Computed values

| Compound | Space group | Theory | Colour CIELAB (L*) | Colour CIELAB (a*) | Colour CIELAB (b*) | Colour CIELAB (C*) |
|---|---|---|---|---|---|---|
| AgCu2Se2 | P-3m1 | r2SCAN+rVV10 | 53 | -8 | -16 | 18 |
| PrMgPt | P-62m | DFT (r2SCAN) | 82 | -6 | 12 | 14 |
| CaIrSi2 | Cmcm | DFT (r2SCAN) | 73 | -1 | 4 | 5 |
| Ta4MnNi | I422 | DFT (r2SCAN) | 80 | 0.00 | 3 | 4 |
| Sc3FeZn2 | P4/mmm | DFT (r2SCAN) | 71 | 1 | -4 | 4 |
| SrCaCu2Si2 | P-3m1 | DFT (r2SCAN) | 85 | -4 | 4 | 6 |
| MgZr6Bi | Amm2 | DFT (r2SCAN) | 80 | 0.00 | 1 | 1 |
| Nb2MoRh9 | P4/mmm | DFT (r2SCAN) | 86 | -1 | -1 | 2 |
| Y4MgZn5 | P4/mmm | DFT (r2SCAN) | 79 | 0.00 | 3 | 3 |
| Ca3Ni4Al7 | C2/m | DFT (r2SCAN) | 82 | 0.00 | 3 | 3 |
| La2Mg3Sn4 | Cmce | DFT (r2SCAN) | 79 | -1 | 1 | 1 |
| Y2PtSn4 | Amm2 | DFT (r2SCAN) | 79 | 0.00 | 1 | 1 |
| Sr6PtAg5 | Cmmm | DFT (r2SCAN) | 75 | -3 | -1 | 3 |
| Cu5Au6Zn | P2/m | DFT (r2SCAN) | 85 | 4 | 15 | 15 |
| Li3YBi2 | P-3m1 | DFT (r2SCAN) | 71 | 5 | -1 | 5 |
| Y2PtAl6Ge4 | R-3m | DFT (r2SCAN) | 77 | 0.00 | 8 | 8 |
| Cu2Ag3Au8 | P2/m | DFT (r2SCAN) | 86 | 5 | 14 | 15 |
| Ir2GeSi | P2_1/m | DFT (r2SCAN) | 69 | -2 | -4 | 4 |
| La2Ni3ZnGe4 | P-4m2 | DFT (r2SCAN) | 72 | 0.00 | 0.00 | 0.00 |
| La2AgIn | Fm-3m | DFT (r2SCAN) | 80 | -6 | 2 | 6 |
| Mg6ZnBi | Amm2 | DFT (r2SCAN) | 92 | -2 | -1 | 2 |
| Zr2CO | R-3m | DFT (r2SCAN) | 84 | -3 | 19 | 19 |
| Ti3Se2S4 | P3m1 | r2SCAN+rVV10 | 69 | -1 | 18 | 18 |
| Y3AsTe2 | P-3m1 | r2SCAN+rVV10 | 50 | -3 | -10 | 11 |